wurtzite aluminum nitride (P63mc, No. 186), C–Hf complex (C_N–Hf_Al), charge +1, spin 1/2, about C3v symmetry, nucleus: Al with 4 N at 1.89 to 1.90 Å, 2.87 Å from the atom with the most spin / hybrid DFT (HSE06) (remark: the isotropic part lacks core polarization) / ²⁷Al Fermi contact coupling A_iso: 7.15 MHz / b(²⁷Al) = (A∥ − A_iso)/2: 0.34 MHz
theta-Al2O3 (C2/m), F on O's site next to F on O's site, charge +1, spin 1/2, on the O site with 3 Al at a mean 1.83 Å and the O site with 3 Al at a mean 1.79 Å, about C1 symmetry, nucleus: Al with 2 O at 1.76 to 1.77 Å and 2 F at 1.85 to 1.90 Å, with the most spin / hybrid DFT (HSE06) (remark: this charge is never the stable one; the isotropic part lacks core polarization) / ²⁷Al Fermi contact coupling A_iso: 766 MHz / b(²⁷Al) = (A∥ − A_iso)/2: 30.1 MHz